## ScAl3 (Pm-3m, No. 221), vacancy-mediated Ca diffusion, substituting for Al, as a complex with a vacant Al site
PBEsol on r²SCAN geometries results
remark: not checked against measurements
solute-vacancy binding energy (positive if they attract): 0.50 eV

## amorphous indium-zinc oxide (2:1 In:Zn), In atom (neighbours O at 2.06, 2.07, 2.18 and 2.23 Å; H at 1.83 Å; nearest metal Zn at 3.22 Å; 1.83 Å from the defect) at an O vacancy holding one H (charge -1; as H on metal; the missing O was bonded to 3 In; nearest metals In at 1.8 Å, In at 2.0 Å, In at 3.0 Å, In at 3.5 Å and Zn at 3.5 Å)
HSE06 on r²SCAN geometries results
remark: such values missed their lab check, which had only other elements; a learned potential made the glass; it may ionize in a larger cell; metals trap two of the electrons, and in HSE06 such forms are almost never as stable as charge +1; includes a lasting rearrangement of the glass
quadrupole coupling C_Q of ¹¹⁵In: -183 MHz
field-gradient asymmetry η: 0.34

## CoSi2 (Fm-3m, No. 225), Nb-for-Si substitution (Nb(Si))
RPBE on r²SCAN geometries results
remark: not checked against measurements
solution energy (against bulk Nb and bulk Si): 0.43 eV

## bare Ge(100), with buckled dimers (p(2×2)), N atom (bonded to 2 C and Sn; one of 2 alike) of intact adsorbed Sn(NMe2)4, coverage 0.78 per nm²
r²SCAN ΔSCF on r²SCAN+rVV10 geometries results
remark: not checked against measurements; at best metastable, as a reacted form is lower; less sure, as electrons probably drifted into a level that the hole pulls down
core-level N 1s binding-energy shift (relative to N bonded to 2 C and Sn in gaseous Sn(NMe2)4): -0.11 eV
final-state (screening) part of the N 1s shift (relative to N bonded to 2 C and Sn in gaseous Sn(NMe2)4): -1.70 eV